DFT results

* ordered Ba0.5Ca0.5Te (#166): PBEsol on HSE06 bands + SOC isotropic average of the electron mobility at T = 300 K 62.77 cm² V⁻¹ s⁻¹, electron mobility perpendicular to the c axis at 300 K 62.22 cm² V⁻¹ s⁻¹, electron mobility (∥ c, 300 K) 63.88 cm² V⁻¹ s⁻¹, directionally averaged hole mobility at 300 K 52.32 cm² V⁻¹ s⁻¹, mobility of holes parallel to the basal plane at T = 300 K 47.03 cm² V⁻¹ s⁻¹, hole mobility along the c axis at 300 K 62.89 cm² V⁻¹ s⁻¹
* BiIn4NP2 (#156): HSE06 (remark: doubtful) mean density of states in a window of roughly ±0.2 eV centred on EF 0.127 states/eV per atom
* AlAu4Cu (#65): rev-vdW-DF2 (remark: doubtful: it includes the strain energy of another functional's geometry) ΔHf -0.21 eV/atom
* FNa3Te (#221): WC calculated lowest direct band-gap energy E_dir 2.460 eV
* Sr2AuP (Fm-3m): PBEsol (remark: without LO-TO splitting) highest phonon wavenumber at q = 0 (without LO–TO splitting) 156 cm-1
* Al2CoPt2RuTi2 (#21): r2SCAN (remark: doubtful: the cell and its end members may not have kept one structure) ΔH_mix relative to TiCoPtAl (I-4m2) and TiRuPtAl (I-4m2) -27.61 meV/atom
* Ga7PSb6 (I-4m2): r2SCAN wavenumber of the lowest-lying optical phonon at the Brillouin zone centre (negative if imaginary) 39.36 cm-1, average lattice thermal conductivity at 300 K 18.13 W/m·K, phonon thermal conductivity perpendicular to the c-axis at 300 K 20.76 W/m·K, directionally averaged lattice thermal conductivity at 300 K without isotope scattering 18.48 W/m·K
* BaSi2 (#141): r2SCAN (remark: doubtful) direction-averaged Drude plasma frequency 2.783 eV, intraband plasma frequency ωp (E ∥ ab) 2.959 eV, Drude plasma energy ħω_p along the c axis 2.392 eV
* LiLuOS (#129): PBEsol average volume per atom 14.7 A^3/atom
* La4Pt4MgCd (C2/m): r2SCAN mean density of states in a window of roughly ±0.4 eV centred on EF 0.657 states/eV per atom, largest normal-mode wavenumber at the simulation cell's Brillouin-zone center 273.8 cm-1, ΔH_mix relative to La2Pt2Mg (Immm) and La2Pt2Cd (Immm) -4.111 meV/atom
* As2NiPdZn2 (#115), [100] axis strained uniaxially by -0.75%: r2SCAN mean density of states in a window of roughly ±0.2 eV centred on EF 0.327 states/eV per atom
* Ti6AlSi (P-6m2): HSE06 average volume per atom 15.9 A^3/atom
* S5SnTeZr2 (#1): rVV10 (remark: doubtful: the gap is so narrow that the bands may be crossed or inverted) calculated Eg 0.11 eV
* As3Ga6P2Sb (#115), (001) plane strained biaxially by +1%: HSE06 average volume per atom 23.2 A^3/atom
* ordered WIn0.5Ga0.5O4 (#44), at a pressure of 3 GPa: PBEsol (remark: without LO-TO splitting) highest phonon wavenumber at q = 0 (without LO–TO splitting) 777 cm-1
* ordered In0.5Al0.5N (#166): DD-PBE0 calculated lowest direct band-gap energy E_dir 3.381 eV [observed: In0.5Al0.5N (alloy, wurtzite, P63mc): optical gap = 2.56 eV (film, sputtered on sapphire, degenerate n-type 10^20-10^21 cm-3, Burstein-Moss shifted)]